First-principles data

r2SCAN+rVV10 run on monoclinic Sr₈IrAg₂ (C2/m, no. 12), 193Ir nuclear gamma resonance (NGR) spectrum finished: δIS (Ir, rel. to Ir metal) = 3.14 mm/s